First-principles data

When CoO4P [Cmcm] is calculated with r²SCAN+U shifted to the HSE06 gap, the real part of the refractive index for E ∥ a at 589 nm is 2.03, the index of refraction along b at a wavelength of 589 nm is 2.64 and the refractive index along the c axis at 589 nm is 2.10.
When Ag2Mn2S6Ta [C2/m] is calculated with r2SCAN meta-GGA, the partial DOS of Ag 4d states at E_F per eV and Ag atom is 0.057, the partial DOS of Mn 3d states at E_F per eV and Mn atom is 0.37, the partial DOS of Ta 5d states at E_F per eV and Ta atom is 0.20 and the partial DOS of S 3p states at E_F per eV and S atom is 0.24.
We ran r2SCAN meta-GGA on InPb2S5Sc [Cmc21] and found that its average Pb Bader charge is 1.12 e, its average Sc Bader charge is 1.88 e, its average In Bader charge is 1.31 e and its average S Bader charge is -1.09 e.
We ran r2SCAN meta-GGA on GeMgO4Zn [Imma] and found that its C44 is 109 GPa, its C55 is 109 GPa and its C66 is 70.5 GPa.